* NH2/H-terminated AlN(10-10) (one NH2 on each surface Al, one H on each surface N), band of the N-H stretch of hydrogen-bonded NH bonded to three Al (one mode per cell) at the reacting site after the step N-H* + HfCl4 → N-HfCl3* + HCl, cell area 0.9 nm²: r2SCAN+rVV10 (remark: noisy force constants; the product may have lower forms) Cartesian force constant between the bond's two atoms (along the bond) 32.9 eV/Å²